DFT results

formula; space group; case; method; remark; result
Ca2PbTiO6; Pmn21; -; DFT-PBEsol; -; "ρ 5.84 g cm⁻³; signed distance to the hull of all other phases (positive above) 42 meV per atom"
trigonal MgI2(0001)/hexagonal K3P(0001) stack; -; -; r2SCAN+rVV10 with HSE06 band edges; -; "E_v(MgI2) - E_v(K3P) -3.68 eV; E_c(MgI2) - E_c(K3P) -0.413 eV"
interface of β-Al0.25In0.25Ga1.5O3 with β-(AlxGa1−x)2O3 (x = 0.125) (substrate: β-Al0.5Ga1.5O3(−201)); -; -; a dielectric-dependent hybrid + SOC; this method failed a lab check: barrier for holes; E_v(β-Al0.25In0.25Ga1.5O3) - E_v(β-Al0.25Ga1.75O3) 0.117 eV
P-3m1 MgBr2(0001) on P63/mmc GaS(0001); -; -; r2SCAN+rVV10 with HSE06 band edges; -; "E_v(MgBr2) - E_v(GaS) -1.77 eV; E_c(MgBr2) - E_c(GaS) 1.41 eV"
I-4 ZnAl2Se4(100) on F-43m AlP(100); -; -; r2SCAN+rVV10; -; "ideal work of separation 1.82 J m⁻²; shortest interfacial contact distance 2.25 Å; interface dipole potential step ΔV 0.588 eV"
interface of β-AlxIn1−xGaO3 (x = 0.75) with β-AlGaO3 (substrate: β-Ga2O3(−201)); -; -; a dielectric-dependent hybrid + SOC; this method failed a lab check: barrier for holes; E_v(β-Al0.75In0.25GaO3) - E_v(β-AlGaO3) 0.238 eV
hexagonal Nd(0001) deposited on cubic RuSi(110); -; -; r2SCAN+rVV10; -; "shortest interfacial contact distance 2.74 Å; interface dipole potential step ΔV -1.87 eV"
HfZr4Ta2Nb3Al30; I4mm, #107; -; DFT-r2SCAN; -; atomic volume 16.5 Å³/atom
body-centered cubic W(110)/B1 MgO(100) stack, lattice match 2; -; -; r2SCAN+rVV10 with HSE06 band edges; this method failed a lab check: a barrier's change between two metals on one substrate; "n-type barrier height 3.21 eV; p-type barrier height 3.49 eV"
perovskite KTO; -; -; a fit to the RPA's screening (on r2SCAN's bands); -; screening wavenumber 1.40 Å⁻¹
MnTiN2; P4/mmm, #123; partner: MgO(001); r2SCAN+rVV10; -; "work of adhesion to the MgO(001) surface from r2SCAN with the rVV10 van der Waals correction 2.06 J m⁻²; wetting ratio with the (001) surface of MgO calculated using r2SCAN with rVV10 nonlocal correlation 0.72"
cubic HfN(100) deposited on tetragonal WB(001); -; -; r2SCAN+rVV10; -; "ideal work of separation 3.95 J m⁻²; shortest interfacial contact distance 2.59 Å; Φ(HfN) − Φ(WB) -2.45 eV"
hexagonal NbSe2(0001) deposited on NaCl-type KH(100); -; -; r2SCAN+rVV10; this method failed a lab check: work of separation; ideal work of separation 0.347 J m⁻²
Im-3m Fe(100) on C2/c NdB3O6(10-1); -; -; r2SCAN+rVV10; -; "shortest interfacial contact distance 2.18 Å; interface dipole potential step ΔV 0.664 eV"
hexagonal WN(10-10) deposited on cubic GaSb(100); -; -; r2SCAN+rVV10; this method failed a lab check: work of separation; ideal work of separation 0.551 J m⁻²
Fm-3m MgO(100) on Fm-3m NaH(100); -; -; r2SCAN+rVV10 with HSE06 band edges; -; "E_v(MgO) - E_v(NaH) -0.924 eV; E_c(MgO) - E_c(NaH) 0.873 eV"